AlYLa2O6 [P4/mmm, No. 123] by HSE -> theoretical band gap 3.23 eV
HfTi7Si8 [Pm], -4.5% biaxial strain in the (001) plane by PET-OMat-S (machine-learned potential) -> volume 14.6 Å³ per atom
NiCo3SiGe [Pm, No. 6], biaxially strained by +1.5% in the (010) plane by GGA-PBE -> longest distance from Si to its first shell of neighbours 2.765 Å, strain normal to the (010) plane -1.329 %
Zr2LaNaO6 [P4/mmm, No. 123] by GGA-PBEsol -> volume 13.7 Å³ per atom
potassium orthovanadate (K3VO4) [I-42m, No. 121] by LDA -> theoretical band gap 3.73 eV
TaSbO5 [Cmmm, No. 65] by GGA-PBE -> theoretical band gap 0.20 eV
NiCo3Si8 [C2/m, No. 12], biaxially strained by +0.5% in the (001) plane by GGA-PBEsol -> density of states within about 0.4 eV of the Fermi level 0.267 states/eV per atom, energy relative to the unstrained cell 0.558 meV/atom, mean in-plane stress, positive in tension 1.405 GPa
ordered Cd0.875Zn0.125S0.5Te0.5 [R3m, No. 160] by GGA-PBEsol -> volume 28.5 Å³ per atom